Calculated properties

crystal, symmetry, system, measured, method, remark, result
C2/c Nb2O5(111) on I-42d SiO2(110), -, -, -, r2SCAN+rVV10, -, work of separation 0.87 J/m^2; interface dipole potential step ΔV -0.33 eV
tetragonal AuLaTe₂, P4̄2₁m, 197Au Mössbauer spectroscopy, -, r2SCAN+rVV10, -, quadrupole splitting ΔE_Q of Au 0.82 mm/s; Au-site V_zz 7.75 ×10²¹ V/m²; Au-site field-gradient asymmetry parameter 0.00
orthorhombic AlBV, Cmcm, -, -, r2SCAN+SOC, -, magnetocrystalline anisotropy constant 0.056 MJ/m³
tetragonal IrPtRh, I4mm, -, -, r2SCAN, -, Pt-site V_zz 0.65 ×10²¹ V/m²; Pt-site field-gradient asymmetry parameter 0.00
M'-LuO₄Ta, P2/c, "Mn substitutional on Ta (Mn_Ta), Δμ at the growth limit of lowest defect ΔH_f", -, r2SCAN with HSE06 band edges, further charges may be stable, formation energy (E_F = E_g/2) 0.76 eV
rhombohedral Au₂Ba₃Pd₇, R3̄m, 197Au Mössbauer spectroscopy, -, r2SCAN, -, quadrupole splitting ΔE_Q of Au -3.01 mm/s; Au-site V_zz -28.4 ×10²¹ V/m²; Au-site field-gradient asymmetry parameter 0.00
tetragonal AlAu₄MgMn₂, P4/mmm, -, -, r2SCAN, -, Au-site V_zz 2.34 ×10²¹ V/m²; Au-site field-gradient asymmetry parameter 0.81
MgIrSn, P4/nmm, 193Ir Mössbauer spectrum, -, r2SCAN, -, quadrupole splitting ΔE_Q of Ir 0.30 mm/s; Ir-site V_zz 1.94 ×10²¹ V/m²; Ir-site field-gradient asymmetry parameter 0.00
monoclinic I₄NiPd, C2/m, -, -, r2SCAN+U+rVV10 shifted to the HSE06 gap, -, computed absorption onset relative to the band gap 0.37 eV; optical absorption edge at 10 μm⁻¹ (direct transitions only) 1.44 eV; α_dir(589 nm) 11 per μm; maximum theoretical PV efficiency for a 0.5-micrometer-thick absorber (direct absorption only) 16.0 %
orthorhombic FFeO, Pnma, -, -, r2SCAN+SOC, -, magnetocrystalline anisotropy constant 0.46 MJ/m³; MAE 0.10 meV per magnetic atom
α-B₃NdO₆, -, native Nd interstitial (Ndᵢ), -, r2SCAN with HSE06 band edges, -, unpaired electron count excluding 4f shells at charge +1 2
BiOI monolayer supported on Ga(010), -, -, -, r2SCAN+rVV10, -, change in vacuum level upon adsorption of the 2D material -0.038 eV
monoclinic Al₄Fe₃Pd, P2/m, -, -, r2SCAN+SOC, -, orbital moment μ_L of Pd for spins parallel to [1 0 −0.02] 0.004 μB
tetragonal FeLa₄Mg₃, P4/mmm, -, -, r2SCAN, -, enthalpy of formation 0.0 eV per atom
orthorhombic Co₄Y₃, Immm, -, -, r2SCAN+SOC, -, magnetocrystalline anisotropy constant 0.024 MJ/m³; MAE 0.0051 meV per magnetic atom
orthorhombic CaO₄Rh₂, Pnma, -, -, r2SCAN+SOC, "The undoped crystal's own electrons and holes change the coefficient by 10 μV/K or more up to 10¹⁹ per cm³ at 900 K, and the second set's often at heavier doping and lower temperature too. Those values, of which some even have their sign reversed, hang on the gap, and on giving electrons and holes the same relaxation time. r2SCAN usually makes a gap too narrow. HSE06 gives these bands a gap of 2.76 eV; The holes are so heavy that they may hop rather than move in bands, which the calculation assumes", intrinsic σ/τ at 600 K 7.4e-05 ×10¹⁸ per Ω m s
orthorhombic BiIO₂Sr, Cmcm, -, -, r2SCAN, -, polaron mass for electrons 1.1 m₀; h⁺ polaron eff. mass 7.6 m₀
amorphous Ge6Te78Se16, -, -, -, r2SCAN, -, static relative permittivity 29.021
tetragonal Ca₂LaPtSr, P4/mmm, "neutral La vacancy defect (Vac_La), μ_La at the La-rich limit", -, r2SCAN, ends as Sr on La's site beside a vacancy of Sr, change in total magnetic moment 0.2 μB
cubic NiSbTi, F4̄3m, -, -, r2SCAN+SOC, -, magnetocrystalline anisotropy constant -0.12 MJ/m³; MAE -0.038 meV per magnetic atom
trigonal Co₂Sc₃, P3̄m1, -, -, r2SCAN, "The state that began with all its spins parallel has lost its moments, and lies 17 meV per spin above this order in r2SCAN, which is far less than parallel spins do in the model. So its spins don't follow the model, and none of these values can be relied on", Θ_CW 73 K
triclinic BaCl₈HgSn₂, P1̄, -, -, r2SCAN+rVV10, -, Hg-site V_zz -51.5 ×10²¹ V/m²; Hg-site field-gradient asymmetry parameter 0.19
MnGa, I4/mmm, -, Mn0.50Ga0.50 (alloy): Curie-Weiss temperature -377 K (673 to 958 K), r2SCAN, -, Θ_CW -2620 K
Ruddlesden-Popper Al₂La₂O₇Sr, -, "Sr-on-La antisite defect (Sr_La), Δμ at the growth limit of lowest defect ΔH_f", -, r2SCAN with HSE06 band edges, -, formation energy (E_F = E_g/2) -0.50 eV
cubic Cr₄InNiS₈, F4̄3m, -, -, r2SCAN, -, Θ_CW -59 K
V12Co, R-3m, -, -, r2SCAN, -, mean local plus induced spin moment per Co atom 0.62 μB
MoFe14Si, Cmmm, -, -, r2SCAN+SOC, -, Mo orbital moment for magnetization along the c axis 0.018 μB; orbital magnetic moment of molybdenum with spins along the b axis 0.002 μB
davidlloydite (Zn₃(AsO₄)₂·4H₂O), -, T/K = 300, -, r2SCAN, -, anharmonic phonon linewidth as a percentage of phonon frequency (weighted by heat capacity) 3.6
rhombohedral AuBaGa₂, R3̄m, -, -, r2SCAN, -, Au-site V_zz 20.2 ×10²¹ V/m²; Au-site field-gradient asymmetry parameter 0.00
Ca8Au2Bi, C2/m, 197Au Mössbauer spectrum, -, r2SCAN, -, quadrupole splitting ΔE_Q of Au 1.15 mm/s; Au-site V_zz 10.2 ×10²¹ V/m²; Au-site field-gradient asymmetry parameter 0.62
In2WO6, P42/mnm, -, -, r2SCAN+SOC, -, undoped thermopower S at 900 K with relaxation time inversely proportional to the DOS -1093 μV/K
monoclinic HfO₂, P2₁/c, O-Nb pair (Oᵢ–Nb_Hf), -, HSE06, -, pairing energy for Nb_Hf⁺¹ + Oᵢ⁺² → (Nb_Hf–Oᵢ)⁺³ (> 0 is attractive) -0.39 eV; pairing energy for Nb_Hf⁺¹ + Oᵢ⁺¹ → (Nb_Hf–Oᵢ)⁺² (> 0 is attractive) -0.20 eV; pairing energy for Nb_Hf⁺¹ + Oᵢ⁻² → (Nb_Hf–Oᵢ)⁻¹ (> 0 is attractive) 0.67 eV; pairing energy for Nb_Hf⁰ + Oᵢ⁻² → (Nb_Hf–Oᵢ)⁻² (> 0 is attractive) 0.19 eV